{"formula": "ordered CdSe0.5Te0.5", "sg": "#8", "case": "In_Cd center (site 3 of 4), 1 out of 16", "xc": "DFT-LDA", "remark": "doubtful: it includes the strain energy of another functional's geometry", "substitutional energy [eV]": 0.7}
{"formula": "PdTe2", "sg": "P-3m1", "case": "Ca substituting for Pd, 1 in 9", "xc": "AM05", "remark": "doubtful: it includes the strain energy of another functional's geometry", "substitutional energy [eV]": 0.4}
{"formula": "stannite-type copper cadmium tin selenide", "case": "P_Se center, 1 out of 16", "xc": "r2SCAN meta-GGA", "substitutional energy [eV]": 1.0}
{"formula": "ordered In0.625Al0.375N", "sg": "#6", "case": "O_N center (site 1 of 6), 1 out of 16", "xc": "r2SCAN meta-GGA", "substitutional energy [eV]": -2.1}
{"formula": "La2Y2Zr3O12 (lanthanum yttrium zirconium oxide)", "sg": "#148", "case": "Lu_La center, 1 out of 4", "xc": "r²SCAN+SOC", "remark": "doubtful: it includes the strain energy of another functional's geometry", "substitutional energy [eV]": 0.1}
{"formula": "Y2Sc2BBr5", "sg": "#12", "case": "Cl_Br center (next to 3 Sc and 1 Y), 1 out of 15", "xc": "r²SCAN+rVV10", "substitutional energy [eV]": -0.4}
{"formula": "HfTi3C2As2", "sg": "#156", "case": "Sc_Ti center (site 1 of 3), 1 out of 12", "xc": "r2SCAN meta-GGA", "substitutional energy [eV]": 0.2}
{"formula": "anatase TiO2", "sg": "I41/amd", "case": "Mg substituting for Ti, 1 in 10", "xc": "r2SCAN meta-GGA", "substitutional energy [eV]": 6.7}
{"formula": "NiSi (nickel monosilicide)", "sg": "#59", "case": "In_Si center, 1 out of 16", "xc": "r2SCAN meta-GGA", "substitutional energy [eV]": 1.5}
{"formula": "TaCo2Cu", "sg": "P4/mmm", "case": "Sc substituting for Ta, 1 in 8", "xc": "r2SCAN meta-GGA", "substitutional energy [eV]": -0.2}
{"formula": "zinc-blende MgSe", "sg": "F-43m", "case": "Ag substituting for Mg, 1 in 27", "xc": "PET-OMat-S (machine-learned potential)", "substitutional energy [eV]": 2.5}
{"formula": "Y2GaTe (yttrium gallium telluride)", "sg": "#166", "case": "Sc_Y center, 1 out of 14", "xc": "r2SCAN meta-GGA", "substitutional energy [eV]": 0.5}
{"formula": "TiNb2Cu intermetallic", "sg": "#99", "case": "substitutional vanadium on the Ti site, 1 out of 8", "xc": "HSE06 hybrid DFT", "substitutional energy [eV]": 0.4}
{"formula": "TaCo7 intermetallic", "sg": "#225", "case": "Mo_Ta center, 1 out of 4", "xc": "SevenNet-l3i5 (machine-learned potential)", "substitutional energy [eV]": 0.8}
{"formula": "chalcopyrite zinc tin phosphide", "sg": "#122", "case": "Cr_Sn center, 1 out of 8", "xc": "MACE-MPA-0 (machine-learned potential)", "substitutional energy [eV]": 0.9}
{"formula": "cinnabar-type cadmium telluride", "sg": "#152", "case": "substitutional vanadium on the Cd site, 1 out of 12", "xc": "r²SCAN+D3(BJ)", "substitutional energy [eV]": 0.5}